First-principles data

Compound & Space group & Case & Functional & Remark & Result \\
\hline
baddeleyite-type HfO$_{2}$ & - & lutetium-on-hafnium substitution, charge 0, spin 1/2, about C1 symmetry, nucleus: O with 2 Hf at 2.00 to 2.09 Å and 1 Lu at 2.14 Å, 2.86 Å from the atom with the most spin & r²SCAN on HSE06 geometries & a lower, rearranged state exists & quadrupole coupling eQVzz/h of ¹⁷O 1.19 MHz; net spin on the atom (in its Voronoi cell) 0.040 electrons \\
α-quartz SiO$_{2}$ & P3$_{2}$21, No. 154 & osmium-on-silicon substitution, charge -1, spin 3/2, about C2 symmetry, nucleus: O with 1 Si at 1.60 Å and 1 Os at 1.94 Å, 1.94 Å from the atom with the most spin, mean of 2 alike & DD-PBE0 on HSE06 geometries & the sign means little, as η is near 1 & quadrupole coupling eQVzz/h of ¹⁷O -3.99 MHz \\
alpha-Al$_{2}$O$_{3}$ & - & iridium-on-aluminum substitution, charge -1, spin 1/2, about C1 symmetry, nucleus: O with 4 Al at 1.80 to 2.02 Å, 4.3 Å from the atom with the most spin & HSE06 hybrid DFT & the sign means little, as η is near 1 & quadrupole coupling eQVzz/h of ¹⁷O -2.21 MHz; field-gradient asymmetry η 0.96 \\